Calculated properties

- Ti5NbAl2C4 in P-3m1: DFT (PBEsol) electronic density of states near the Fermi level (within about 0.4 eV) 0.334 states/eV per atom, arithmetic mean of the Voigt and Reuss shear moduli 130.1 GPa, Young's modulus E in the Hill approximation 311.2 GPa, elastic modulus C11 359.4 GPa, elastic modulus C12 83.33 GPa, elastic modulus C13 90.60 GPa
- 2H-NbSe2 in P63/mmc, S substituting for Se, 1 in 16: DFT-LDA (remark: doubtful: the cells may differ in a second way, such as a distortion that only some of them made, so their differences needn't come from the stated change) electronic density of states near the Fermi level (within about 0.4 eV) 0.707 states/eV per atom
- γ-MoC in P-6m2, silicon-on-molybdenum substitution, substituted fraction x = 1/18: HSE06 hybrid DFT electronic density of states near the Fermi level (within about 0.4 eV) 0.207 states/eV per atom
- CrB-type SrGe in Cmcm, Ca substituting for Sr, 1 in 16: HSE06 hybrid DFT electronic density of states near the Fermi level (within about 0.4 eV) 0.287 states/eV per atom
- NiAs-type PtSn in P63/mmc: r2SCAN+rVV10 electronic density of states near the Fermi level (within about 0.4 eV) 0.344 states/eV per atom
- Zr3InN2 in P63/mmc, O substituting for N, 1 in 12: DFT-LDA electronic density of states near the Fermi level (within about 0.4 eV) 0.464 states/eV per atom
- Sr2Au4ZnGe3 in P-4m2: HSE06 hybrid DFT electronic density of states near the Fermi level (within about 0.4 eV) 0.344 states/eV per atom
- CuPS in Pnma, neutral antisite sulfur on the phosphorus sublattice, simulation box of 24 atoms: DFT-LDA electronic density of states near the Fermi level (within about 0.4 eV) 0.126 states/eV per atom
- NbB2 in P-3m1, Si substituting for Nb, 1 in 18: DFT (PBEsol) electronic density of states near the Fermi level (within about 0.4 eV) 0.329 states/eV per atom
- NbW2S3Te3 in Cm, neutral vacancy on the sulfur sublattice (site 2 of 3), simulation box of 27 atoms: rVV10 electronic density of states near the Fermi level (within about 0.4 eV) 0.428 states/eV per atom
- Sr4In2N in I4_1/amd, boron-on-nitrogen substitution, substituted fraction x = 1/4: HSEsol (remark: doubtful: a missing or small moment may come from starting with too little spin, or none) electronic density of states near the Fermi level (within about 0.4 eV) 0.515 states/eV per atom
- CaPdAgZn in R3m: r2SCAN+SOC electronic density of states near the Fermi level (within about 0.4 eV) 0.377 states/eV per atom
- Sc4As3Te in P6_3/mmc, phosphorus-on-arsenic substitution (site 1 of 2), substituted fraction x = 1/18: HSE06 hybrid DFT electronic density of states near the Fermi level (within about 0.4 eV) 0.239 states/eV per atom
- Ba2ZrCrO6 in Fm-3m: DFT (PBEsol) electronic density of states near the Fermi level (within about 0.4 eV) 0.316 states/eV per atom, electron spin polarization in an energy window around E_F 99.92 %, maximum site-projected spin moment 1.694 μ_B
- δ-Al3Ni2: HSE06 hybrid DFT electronic density of states near the Fermi level (within about 0.4 eV) 0.218 states/eV per atom
- Pt3SSe2Te3 in Cm, neutral vacancy on the selenium sublattice (site 2 of 2), simulation box of 27 atoms: DFT-LDA electronic density of states near the Fermi level (within about 0.4 eV) 0.375 states/eV per atom